Relaxed structures from a DFT study of the reaction Ti(CH3)Cl3* → TiCl3* + CH3* on Al-terminated Al3Ti(110) precovered with 10.7 C per nm²

They can include metastable forms and reference structures, such as a clean host or a free molecule. Learned potentials proposed many of the starting structures, and made any amorphous part.

A slab (Al66C15Ti18), relaxed in rev-vdW-DF2 with the first 48 atoms held:
99
Lattice="10.842 0 0 -2.7105 12.9145 0 0 0 25" pbc="T T F"
Al 1.355 2.152 6
Al 4.066 2.152 6
Al 6.776 2.152 6
Al 9.487 2.152 6
Al -1.355 6.457 6
Al 1.355 6.457 6
Al 4.066 6.457 6
Al 6.776 6.457 6
Al -1.355 10.762 6
Al 1.355 10.762 6
Al 4.066 10.762 6
Al 6.776 10.762 6
Al 0 0 7.355
Ti 2.711 0 7.355
Al 5.421 0 7.355
Ti 8.132 0 7.355
Ti 0 4.305 7.355
Al 2.71 4.305 7.355
Ti 5.421 4.305 7.355
Al 8.132 4.305 7.355
Al 0 8.61 7.355
Ti 2.711 8.61 7.355
Al 5.421 8.61 7.355
Ti 8.131 8.61 7.355
Al 1.355 2.152 8.71
Al 4.066 2.152 8.71
Al 6.776 2.152 8.71
Al 9.487 2.152 8.71
Al -1.355 6.457 8.71
Al 1.355 6.457 8.71
Al 4.066 6.457 8.71
Al 6.776 6.457 8.71
Al -1.355 10.762 8.71
Al 1.355 10.762 8.71
Al 4.066 10.762 8.71
Al 6.776 10.762 8.71
Ti 0 0 10.066
Al 2.711 0 10.066
Ti 5.421 0 10.066
Al 8.132 0 10.066
Al 0 4.305 10.066
Ti 2.71 4.305 10.066
Al 5.421 4.305 10.066
Ti 8.132 4.305 10.066
Ti 0 8.61 10.066
Al 2.711 8.61 10.066
Ti 5.421 8.61 10.066
Al 8.131 8.61 10.066
Al 4.101 2.213 11.326
Al -1.386 10.643 11.305
Al 1.274 10.725 11.261
Al 4.027 10.667 11.303
Al 6.698 10.736 11.265
Al 6.812 2.137 11.393
Al 9.528 2.219 11.378
Al 6.669 6.496 11.445
Al 1.457 2.18 11.457
C 9.447 4.361 11.545
Al 1.304 6.469 11.505
Al 3.982 6.56 11.502
Al 9.409 6.57 11.539
Ti 5.532 4.181 12.712
Al 7.128 12.85 12.711
Al 1.712 12.852 12.665
C 2.98 1.33 12.903
C 8.435 1.392 12.938
Ti 0.13 4.124 12.921
Al 5.297 8.565 12.897
Ti 2.714 9.03 12.94
Ti 8.128 8.999 12.928
Ti -1.046 12.658 12.883
Ti 4.391 12.689 12.877
Al 2.733 4.461 12.978
Al -0.13 8.552 12.954
Al 8.189 4.427 13.231
C 6.647 5.708 13.388
C 1.194 5.719 13.489
C 3.83 7.331 13.508
C 9.242 7.277 13.525
C -1.348 10.561 13.482
C 4.053 10.62 13.475
Al 6.975 2.151 14.115
C 5.686 0.632 14.23
Al 1.589 2.093 14.183
C 4.244 4.092 14.233
C 0.276 0.57 14.273
Al 4.257 2.125 14.311
C 1.28 8.873 14.298
C 6.688 8.873 14.27
Al 9.714 2.096 14.415
Al 0.523 10.674 14.375
Al 5.913 10.669 14.388
C 9.675 4.072 14.5
Al 4.89 5.96 14.501
Al 2.097 7.097 14.525
Al 7.477 7.078 14.523
Al -0.539 5.97 14.603
Al 2.859 11.632 14.914
Al 8.285 11.554 14.918
